Sn2Hf5C3 [R-3m, No. 166] / r²SCAN / formation enthalpy -0.90 eV/atom
Ba(IO3)2·H2O [C2/c, No. 15] / r²SCAN / formation enthalpy -1.11 eV/atom [measured: formation enthalpy = -1337 kJ/mol for Ba(IO3)2(H2O) (monoclinic, 298 K)]
Li2AgInCl6 [R3] / r²SCAN / formation enthalpy -1.51 eV/atom
ordered Ba2.25Ca0.75MoN4 [P21, No. 4] / r²SCAN / formation enthalpy -1.13 eV/atom
MnNiP2 [Pmc21] / r²SCAN / formation enthalpy -0.49 eV/atom
GaPtPd6 [P4/mmm, No. 123] / r²SCAN / formation enthalpy -0.24 eV/atom
Zr2Hf [P6/mmm, No. 191] / r²SCAN / formation enthalpy -0.03 eV/atom
U2LaCs3O9 [P-3m1, No. 164] / r²SCAN / formation enthalpy -3.03 eV/atom
RbPaNb2O8 [P-3m1] / r²SCAN / formation enthalpy -3.02 eV/atom
Bi2RuTi6 [P-62m, No. 189] / r²SCAN / formation enthalpy -0.24 eV/atom
Cu5SrGe2 [Immm, No. 71] / r²SCAN / formation enthalpy -0.14 eV/atom
EuSr3Cl8 [I4/mmm, No. 139] / r²SCAN+rVV10 / formation enthalpy -2.90 eV/atom
Ga10PdCa2 [I4/mmm, No. 139] / r²SCAN / formation enthalpy -0.44 eV/atom
AuPdRhPu [Pmmm, No. 47] / r²SCAN / formation enthalpy -0.62 eV/atom
C2H4N8O2Zn [C2/c, No. 15] / r²SCAN+rVV10 / formation enthalpy -0.25 eV/atom
AgV6O15 [P-1] / r²SCAN+U / formation enthalpy -2.19 eV/atom
ordered Mg7Ga0.5Al0.5 [P-6m2, No. 187] / r²SCAN / formation enthalpy -0.01 eV/atom
CoMg2BaH8 [P-3m1, No. 164] / r²SCAN / formation enthalpy -0.40 eV/atom
PuY2CeP4 [P2/m, No. 10] / r²SCAN / formation enthalpy -1.75 eV/atom
ThLi2Cl8 [C2/m, No. 12] / r²SCAN+rVV10 / formation enthalpy -1.87 eV/atom
Ti5ScN6 [C2/m, No. 12] / r²SCAN / formation enthalpy -1.98 eV/atom
UNiTlS3 [Cmcm, No. 63] / r²SCAN / formation enthalpy -1.17 eV/atom
La2SeCl2 [R-3m, No. 166] / r²SCAN+rVV10 / formation enthalpy -2.41 eV/atom
PdBi2F8 [C2/m, No. 12] / r²SCAN+rVV10 / formation enthalpy -2.27 eV/atom
FeCr3Ta2 [R-3m, No. 166] / r²SCAN / formation enthalpy 0.04 eV/atom
K4ScNp3Se8 [R-3m] / r²SCAN+rVV10 / formation enthalpy -1.82 eV/atom
CoCu2GeSe4 [I-4, No. 82] / r²SCAN / formation enthalpy -0.33 eV/atom
Nb2MnPd9 [P4/mmm] / r²SCAN / formation enthalpy -0.42 eV/atom
C11H16N2O5S [P-1, No. 2] / r²SCAN+rVV10 / formation enthalpy -0.28 eV/atom
CaLa2Zn2 [P4/mbm] / r²SCAN / formation enthalpy -0.22 eV/atom
NiCu [P4/nmm] / r²SCAN / formation enthalpy 0.03 eV/atom
Pd3Au2In8 [Cmmm] / r²SCAN / formation enthalpy -0.41 eV/atom